Calculated properties

| formula | symmetry | method | volume [Å³ per atom] |
|---|---|---|---|
| Al28Si6P21 | P-4m2 | r2SCAN meta-GGA | 20.2 |
| Mg2SnGeN4 | I-4 | r2SCAN meta-GGA | 12.8 |
| Ca2(O2)F2 | C2/c | r2SCAN+rVV10 | 12.9 |
| Ti2Nb2Te | P4/nmm | r2SCAN+rVV10 | 19.7 |